r2SCAN meta-GGA predicts that the (112) surface plane of wulfenite (lead molybdate) has a surface energy of 0.34 J m⁻².

r2SCAN meta-GGA predicts that orthorhombic Ti3C2N(010) in #71 has a surface energy of 1.60 J m⁻².

r2SCAN meta-GGA predicts that the (010) surface plane of orthorhombic Ni4ZnAl3 intermetallic in #47 (NM calculation) has a surface energy of 1.76 J m⁻².

r2SCAN meta-GGA predicts that the (001) surface plane of tetragonal TiV3 intermetallic in #129 has a surface energy of 1.64 J m⁻².

r2SCAN+rVV10 gives the (010) surface of InGaS3 in Cmc21 a surface energy of 0.14 J m⁻².

r2SCAN meta-GGA gives the (100) surface plane of monoclinic titanium indium oxide (Ti6In2O) in #12 a surface energy of 1.68 J m⁻².

r2SCAN+rVV10 gives the (102) surface of Ga4SnSb2Se in I-42m a surface energy of 0.67 J m⁻².

r2SCAN+rVV10 gives monoclinic HoICl2(001) in #12 a surface energy of 0.09 J m⁻².

r2SCAN meta-GGA predicts that the (213) surface of InAsO4 in I41/a has a surface energy of 0.84 J m⁻².

r2SCAN meta-GGA gives monoclinic CaMnSi2O6(110) in #15 a surface energy of 0.83 J m⁻².

r2SCAN meta-GGA gives the (001) surface plane of tetragonal manganese iron zinc nitride (Mn6FeZnN2) in #123 a surface energy of 1.36 J m⁻².

r2SCAN meta-GGA predicts that the (101) surface of MnIn3 in P42/mnm has a surface energy of 0.67 J m⁻².

r2SCAN meta-GGA gives triclinic PtSi3P2(-111) in #1 (remark: may be polar) a surface energy of 1.39 J m⁻².

r2SCAN meta-GGA gives the (131) surface of RbZnSn3 in Cmcm a surface energy of 0.42 J m⁻².

r2SCAN meta-GGA predicts that the (331) surface plane of cubic Ta2ReOs intermetallic in #225 has a surface energy of 3.07 J m⁻².

r2SCAN meta-GGA gives the (110) surface plane of tetragonal ScCu2 intermetallic in #139 a surface energy of 1.41 J m⁻².

r2SCAN+rVV10 predicts that orthorhombic PbGa2GeS6(131) in #43 has a surface energy of 0.52 J m⁻².

r2SCAN meta-GGA predicts that the (10-14) surface plane of rhombohedral scandium iron boride (Sc3Fe7B2) in #166 has a surface energy of 2.42 J m⁻².

r2SCAN meta-GGA predicts that monoclinic ordered Ta0.5Nb0.5O2(201) in #12 has a surface energy of 0.81 J m⁻².

r2SCAN meta-GGA gives the (11-20) surface of Mn2Fe7 in P-3m1 a surface energy of 2.18 J m⁻².

r2SCAN+rVV10 gives the (20-21) surface plane of hexagonal phosphorus pentafluoride (PF5) in #194 a surface energy of 0.11 J m⁻².

r2SCAN meta-GGA gives the (110) surface of Hf2TcZn in Fm-3m a surface energy of 2.04 J m⁻².

r2SCAN meta-GGA predicts that Ti2InC MAX phase(0001) has a surface energy of 1.89 J m⁻².

r2SCAN+rVV10 predicts that monoclinic C6H14N4(010) in #15 has a surface energy of 0.14 J m⁻².

r2SCAN+rVV10 predicts that orthorhombic Y3SiTe2(010) in #71 has a surface energy of 0.70 J m⁻².

r2SCAN meta-GGA predicts that hexagonal La3CuSiS7(30-31) in #173 (remark: perhaps lowered by a distortion) has a surface energy of 0.75 J m⁻².

r2SCAN meta-GGA gives the (11-21) surface plane of trigonal zinc manganese sulfide (Zn3MnS4) in #156 (remark: may be polar) a surface energy of 0.73 J m⁻².

r2SCAN+rVV10 gives the (100) surface of AgSbS in Pnma a surface energy of 0.40 J m⁻².

r2SCAN meta-GGA gives the (010) surface plane of monoclinic yttrium gallium nitride (YGa3N4) in #8 a surface energy of 1.06 J m⁻².

r2SCAN meta-GGA predicts that orthorhombic CuPS(010) in #60 has a surface energy of 0.46 J m⁻².

r2SCAN meta-GGA predicts that tetragonal ordered AlSb0.5P0.5(110) in #122 has a surface energy of 0.79 J m⁻².

r2SCAN meta-GGA gives the (11-1) surface of HfNb2C2 in C2/c a surface energy of 2.34 J m⁻².